Crystal	Case	Functional	Remark	Energy of the transition state less that on the clean surface, both relative to the gas [eV]
the reaction MoCl5* → MoCl4* + Cl* on Mo(110) precovered with 5.3 NH per nm²	1.12 nm² cell	r²SCAN+rVV10//rev-vdW-DF2	the same calculation in rev-vdW-DF2 missed its lab check on clean surfaces' barriers; the layer rearranges into a higher form than its reference, and a lower one may exist; the clean surface's value is doubtful; further bonds break past the saddle	0.52
dissociation of adsorbed SiH into adsorbed H and Si on Rh(111) with 7.0 preadsorbed SiCl per nm²	in-plane cell area 1.01 nm²	r²SCAN+rVV10//rev-vdW-DF2	the same calculation in rev-vdW-DF2 missed its lab check on clean surfaces' barriers; the barrier may be too high, as the path starts above the reactants' lowest state; the layer rearranges into a higher form than its reference, and a lower one may exist; the slab's lower magnetic state isn't used; the clean surface's value is doubtful	0.39
reaction Ru(C6H6)(chd)* → Ru(C6H6)* + chd* on Ru(0001) precovered with 7.5 H per nm²	1.59 nm² cell, chd: 1,3-cyclohexadiene	optB88-vdW//rev-vdW-DF2	the same calculation in rev-vdW-DF2 missed its lab check on clean surfaces' barriers; the clean surface's value is doubtful; only an estimate, as no saddle converged; it binds differently on the clean surface	1.85
reaction N2H4* → 2 NH2* on Ir(111) precovered with 1.2 (MeCp) per nm²	in-plane cell area 1.61 nm²	RPBE//rev-vdW-DF2	the clean surface's cell may differ in width	0.34